Simulation summary

- Ag2 Au6 Mg1 [#12]: DFT-r2SCAN interband ε2 at 0.5 eV 47, interband ε2 at 0.75 eV 37, interband ε2 at 1 eV 20, interband ε2 at 1.25 eV 12, interband ε2 at 1.5 eV 9.4, interband ε2 at 2 eV 4.3
- B2 C1 Eu1 Ni2 [#139]: DFT-r2SCAN interband ε2 at 3 eV 12, interband ε2 at 5 eV 5.0
- As1 Co1 Ni1 [#129]: DFT-r2SCAN interband ε2 at 0.5 eV 36, interband ε2 at 0.75 eV 38, interband ε2 at 1 eV 51, interband ε2 at 1.25 eV 37, interband ε2 at 1.5 eV 31, interband ε2 at 2 eV 21
- Ag3 Sn1 Te3 [#148]: r2SCAN+rVV10 interband ε2 at 0.5 eV 35, interband ε2 at 0.75 eV 20, interband ε2 at 1 eV 11, interband ε2 at 1.25 eV 9.0, interband ε2 at 1.5 eV 7.3, interband ε2 at 2 eV 15
- Co3 Pd5 [#123]: DFT-r2SCAN interband ε2 at 0.5 eV 77, interband ε2 at 0.75 eV 44, interband ε2 at 1 eV 33, interband ε2 at 1.25 eV 35, interband ε2 at 1.5 eV 30, interband ε2 at 2 eV 21
- Bi2 Ca3 In1 N1 [#71]: r2SCAN+rVV10 interband ε2 at 0.5 eV 7.2, interband ε2 at 0.75 eV 8.0, interband ε2 at 1 eV 8.0, interband ε2 at 1.25 eV 9.7, interband ε2 at 1.5 eV 6.8, interband ε2 at 2 eV 6.5
- cubic Laves phase EuRh₂: DFT-r2SCAN interband ε2 at 3 eV 12, interband ε2 at 5 eV 7.7
- Al1 Rh2 Sr2 [#15]: DFT-r2SCAN interband ε2 at 3 eV 9.8, interband ε2 at 5 eV 4.2
- Al1 Ir2 Mg1 [#123]: DFT-r2SCAN interband ε2 at 3 eV 11, interband ε2 at 5 eV 6.2
- Co1 Cu1 Nb1 Rh1 [#216]: DFT-r2SCAN interband ε2 at 0.5 eV 50, interband ε2 at 0.75 eV 40, interband ε2 at 1 eV 32, interband ε2 at 1.25 eV 33, interband ε2 at 1.5 eV 33, interband ε2 at 2 eV 29
- Cu3 Ga8 Y3 [#12]: DFT-r2SCAN interband ε2 at 3 eV 18, interband ε2 at 5 eV 8.0
- La2 Ni5 Zn2 [#166]: DFT-r2SCAN interband ε2 at 3 eV 14, interband ε2 at 5 eV 6.8
- KPb2 [P63/mmc]: DFT-r2SCAN interband ε2 at 0.5 eV 52, interband ε2 at 0.75 eV 52, interband ε2 at 1 eV 43, interband ε2 at 1.25 eV 29, interband ε2 at 1.5 eV 22, interband ε2 at 2 eV 13
- Cu1 Sn2 Zr1 [#129]: DFT-r2SCAN interband ε2 at 0.5 eV 40, interband ε2 at 0.75 eV 29, interband ε2 at 1 eV 23, interband ε2 at 1.25 eV 18, interband ε2 at 1.5 eV 24, interband ε2 at 2 eV 25
- Cu4 Er3 Si4 [#71]: DFT-r2SCAN interband ε2 at 0.5 eV 38, interband ε2 at 0.75 eV 19, interband ε2 at 1 eV 16, interband ε2 at 1.25 eV 15, interband ε2 at 1.5 eV 16, interband ε2 at 2 eV 20
- Mg6AlBi [Amm2]: DFT-r2SCAN interband ε2 at 0.5 eV 145, interband ε2 at 0.75 eV 99, interband ε2 at 1 eV 73, interband ε2 at 1.25 eV 57, interband ε2 at 1.5 eV 40, interband ε2 at 2 eV 25